{"formula": "NaYF4", "sg": "R-3m, #166", "case": "Ti at the Y position (TiY), 1 out of 4", "xc": "DFT-LDA", "substitutional energy [eV]": 4.0}
{"formula": "pyrite-type PtSb2", "case": "Si at the Sb position (SiSb), 1 out of 32", "xc": "r2SCAN meta-GGA", "cell length a [Å]": 6.486, "mean dopant-site bond length (CN = 4) [Å]": 2.570, "volume change per atom [%]": -0.852}
{"formula": "chalcopyrite MgSiAs2 (1 1 0)", "case": "t_film = 4.2 Å", "xc": "HSEsol", "ionization potential [eV]": 5.8}
{"formula": "Al6Sb4AsP", "sg": "P2, #3", "xc": "PBE+D3(BJ)", "calculated maximum gap around the Fermi energy [eV]": 0.905, "calculated E_gap (HOMO-LUMO) [eV]": 0.905}
{"formula": "In3GaSe2S2", "sg": "P3m1", "case": "Cl substituting for Se (next to 3 Ga), under -3% of biaxial strain in the (0001) plane, 12.5% Cl", "xc": "vdW-DF2", "remark": "doubtful: the moment doesn't fit the electron count, so bands are partly filled on this k-mesh", "net magnetic moment of the simulation cell (spin only) [Bohr magnetons]": 0.555, "maximum local spin moment [Bohr magnetons]": 0.097}
{"formula": "AgO4I (1 0 0)", "sg": "I-42m, #121", "case": "t_film = 13.0 Å", "xc": "PBE+D3", "remark": "doubtful: it includes the strain energy of another functional's geometry", "specific surface energy [J/m2]": 0.4}
{"formula": "β-Ge3N4", "sg": "P63/m", "xc": "r2SCAN meta-GGA", "calculated band gap Eg [eV]": 2.6}
{"formula": "L12 Fe3Pt", "sg": "Pm-3m", "case": "(111) surface, 4.2 Å film", "xc": "DFT (PBEsol)", "density of states within about 0.2 eV of the Fermi energy [states/eV per atom]": 1.272, "maximum local spin moment [Bohr magnetons]": 2.773}